Computed values

Pb3SnTe4 (space group P4/mmm) / r²SCAN+rVV10 / crystallographic density Dx: 7.73 g/cm³ / ΔE vs. competing phases: 5 meV atom⁻¹ / E_coh: 3.28 eV atom⁻¹
CoGeSm (space group Pnma) / DFT (r2SCAN) / crystallographic density Dx: 8.42 g/cm³ / ΔE vs. competing phases: 59 meV atom⁻¹ / DOS at the Fermi level: 0.66 per eV per atom
Ge4Sc5 (space group Pnma) / DFT (r2SCAN) / crystallographic density Dx: 4.80 g/cm³ / ΔE vs. competing phases: -6 meV atom⁻¹ / E_coh: 4.89 eV atom⁻¹ / DOS at the Fermi level: 0.45 per eV per atom
MgHfF6 (space group R-3) / DFT (r2SCAN) / crystallographic density Dx: 4.37 g/cm³ / ΔE vs. competing phases: -10 meV atom⁻¹ / E_coh: 5.66 eV atom⁻¹
BaCu3Ge2 (space group P6/mmm) / DFT (r2SCAN) / crystallographic density Dx: 7.05 g/cm³ / ΔE vs. competing phases: 242 meV atom⁻¹ / E_coh: 3.65 eV atom⁻¹ / DOS at the Fermi level: 0.47 per eV per atom
OPb2Se (space group C2/c) / DFT (r2SCAN) / crystallographic density Dx: 8.53 g/cm³ / ΔE vs. competing phases: 47 meV atom⁻¹ / E_coh: 3.67 eV atom⁻¹
FeNi2O6Pd (space group R3) / r²SCAN+U / crystallographic density Dx: 6.22 g/cm³ / ΔE vs. competing phases: 55 meV atom⁻¹ / DOS at the Fermi level: 0.21 per eV per atom
AlS (space group R3m) / r²SCAN+rVV10 / crystallographic density Dx: 2.25 g/cm³ / ΔE vs. competing phases: 39 meV atom⁻¹ / E_coh: 4.42 eV atom⁻¹
Cu2NiSc (space group R-3m) / DFT (r2SCAN) / crystallographic density Dx: 7.00 g/cm³ / ΔE vs. competing phases: 60 meV atom⁻¹ / E_coh: 4.37 eV atom⁻¹ / DOS at the Fermi level: 0.62 per eV per atom
NaBi (space group P4/mmm) / r²SCAN+rVV10 / crystallographic density Dx: 6.97 g/cm³ / ΔE vs. competing phases: -51 meV atom⁻¹ / E_coh: 2.23 eV atom⁻¹ / DOS at the Fermi level: 0.32 per eV per atom [experiment: density 6.65 g/cm³ (X-ray)]
TbTe3TlZn (space group Cmcm) / r²SCANh / crystallographic density Dx: 6.88 g/cm³ / ΔE vs. competing phases: 26 meV atom⁻¹
CoCs2O3 (space group Cmce) / r²SCAN+U / crystallographic density Dx: 4.76 g/cm³ / ΔE vs. competing phases: -17 meV atom⁻¹